Computed values

fluorinated wurtzite ZnO (10-10) surface with an F coverage of 11.9 nm⁻², reaction Zn(CO)* + 2 F* → Zn vacancy + ZnF2(CO)(g) at a top Zn atom (originally bonded to 4 F and 1 O), in-plane supercell area: 1.34 nm2
functional: HSE06-D3(BJ)//r2SCAN+rVV10
remark: not checked against measurements; the surface is metastable, as it has a lower form
desorption energy of the etch product: 2.61 eV

fluorinated α-Al2O3(0001) with 15.3×10¹⁴ F/cm², reaction Al(OCH3)2* + F* → Al vacancy + AlF(OCH3)2(g) at a top Al atom (originally bonded to 3 O and 3 F), in-plane supercell area: 1.37 nm2
functional: r2SCAN+rVV10
remark: not checked against measurements; a state may be metastable
desorption energy of the etch product: 5.40 eV

clean bixbyite In2O3(111), reaction InCl3(NMe3)2* + 3 H* (on O) → In vacancy holding 3 H + InCl3(NMe3)2(g) at a top In atom (originally bonded to 5 O), in-plane supercell area: 1.78 nm2
functional: rev-vdW-DF2//r2SCAN+rVV10
remark: not checked against measurements; a state may be metastable
desorption energy of the etch product: 1.14 eV

fluorinated β-Ga2O3(010), with 11.6 F per nm², reaction Ga(OCH3)2* + F* → Ga vacancy + GaF(OCH3)2(g) at a top Ga atom (originally bonded to 3 F and 2 O), 1.37 nm² cell
functional: HSE06-D3(BJ)//r2SCAN+rVV10
remark: not checked against measurements; the surface is metastable, as it has a lower form
desorption energy of the etch product: 5.13 eV

amorphous HfO2 with 6.7 F per nm², reaction HfH4* → Hf vacancy + HfH4(g) at a top Hf atom (originally bonded to 5 F and 1 O), 1.19 nm² cell
functional: RPBE//r2SCAN+rVV10
remark: not checked against measurements; one patch of a glass that a learned potential made; the surface is metastable, as it has a lower form
desorption energy of the etch product: 3.58 eV

LaCl3(10-10) surface, reaction La(CH3COO)* + 2 Cl* → La vacancy + LaCl2(CH3COO)(g) at a top La atom (originally bonded to 8 Cl), in-plane supercell area: 1.96 nm2
functional: ωB97M-V//r2SCAN+rVV10
remark: not checked against measurements
desorption energy of the etch product: 5.50 eV

β-ZrF4(100) surface, reaction ZrCl3* + F* → Zr vacancy + ZrFCl3(g) at a top Zr atom (originally bonded to 6 F), in-plane supercell area: 1.54 nm2
functional: HSE06-D3(BJ)//r2SCAN+rVV10
remark: not checked against measurements; a state may be metastable
desorption energy of the etch product: 2.62 eV

GaF3 in amorphous form, reaction Ga(CH3)* + 2 F* → Ga vacancy + GaF2(CH3)(g) at a top Ga atom (originally bonded to 5 F), in-plane supercell area: 1.39 nm2
functional: rev-vdW-DF2//r2SCAN+rVV10
remark: not checked against measurements; one site of one small amorphous model
desorption energy of the etch product: 2.66 eV

LaF3(0001) surface, reaction La(OCH3)2* + F* → La vacancy + LaF(OCH3)2(g) at a top La atom (originally bonded to 9 F), in-plane supercell area: 1.33 nm2
functional: ωB97M-V//r2SCAN+rVV10
remark: not checked against measurements
desorption energy of the etch product: 6.76 eV

fluorinated rutile SnO2(110) surface with F coverage of 9.3 nm⁻², reaction Sn(hfac)4* → Sn vacancy + Sn(hfac)4(g) at a top Sn atom (originally bonded to 5 O and 1 F), in-plane supercell area: 1.29 nm2
functional: ωB97M-V//r2SCAN+rVV10
remark: not checked against measurements; a state may be metastable; crowded by its periodic images; sensitive to the slab's thickness; the last uptake includes an O atom's return to its site
desorption energy of the etch product: 2.04 eV

AlF3 in amorphous form, reaction Al(C2H5)* + 2 F* → Al vacancy + AlF2(C2H5)(g) at a top Al atom (originally bonded to 5 F), in-plane supercell area: 1.39 nm2
functional: ωB97M-V//r2SCAN+rVV10
remark: not checked against measurements; one site of one small amorphous model
desorption energy of the etch product: 4.08 eV

NiCl2(10-14) with one added NiCl2 unit, reaction Ni(TMEDA)* + 2 Cl* → NiCl2(TMEDA)(g) (TMEDA = tetramethylethylenediamine) at the added Ni atom (originally bonded to 4 Cl), in-plane supercell area: 1.44 nm2
functional: ωB97M-V//r2SCAN+rVV10
remark: not checked against measurements
desorption energy of the etch product: 1.57 eV

ZnF2(110) surface, reaction Zn(HCOO)2* → Zn vacancy + Zn(HCOO)2(g) at a top Zn atom (originally bonded to 5 F), in-plane supercell area: 1.65 nm2
functional: r2SCAN+rVV10
remark: not checked against measurements; a state may be metastable
desorption energy of the etch product: 4.29 eV

ScF3(100) at its fivefold site, reaction Sc(CO)2* + 3 F* → Sc vacancy + ScF3(CO)2(g) at a top Sc atom (originally bonded to 5 F), 1.62 nm² cell
functional: HSE06-D3(BJ)//r2SCAN+rVV10
remark: not checked against measurements; a state may be metastable; the vacancy's form may be peculiar to r2SCAN+rVV10
desorption energy of the etch product: 4.80 eV

SnF4(001), reaction Sn(PMe3)2* + 4 F* → Sn vacancy + SnF4(PMe3)2(g) at a top Sn atom (originally bonded to 6 F), 1.65 nm² cell
functional: ωB97M-V//r2SCAN+rVV10
remark: not checked against measurements; a state may be metastable
desorption energy of the etch product: 3.95 eV

CoCl2(10-14) surface, reaction Co(hfac)2* → Co vacancy + Co(hfac)2(g) at a top Co atom (originally bonded to 5 Cl), in-plane supercell area: 1.49 nm2
functional: RPBE//r2SCAN+rVV10
remark: not checked against measurements; another spin state is close in energy; crowded by its periodic images
desorption energy of the etch product: -1.57 eV

β-ZrF4(100) surface, reaction Zr(HCOO)* + 3 F* → Zr vacancy + ZrF3(HCOO)(g) at a top Zr atom (originally bonded to 6 F), in-plane supercell area: 1.54 nm2
functional: HSE06-D3(BJ)//r2SCAN+rVV10
remark: not checked against measurements
desorption energy of the etch product: 3.80 eV